According to r2SCAN, an O atom (bonded to 3 In; 2.70 Å from the defect) at an O vacancy (charge 0; the missing O was bonded to 3 In and 1 Ga; nearest metals In at 1.5 Å, Ga at 1.8 Å, In at 2.6 Å, In at 2.7 Å and Ga at 3.2 Å) in InGaZnO$_{4}$ (amorphous, low density, 5.53 g/cm³) (remark: such values missed their lab check; a learned potential made the glass; includes a lasting rearrangement of the glass) has a ¹⁷O quadrupole coupling constant (C_Q) of 2.92 MHz and a quadrupolar asymmetry of 0.72.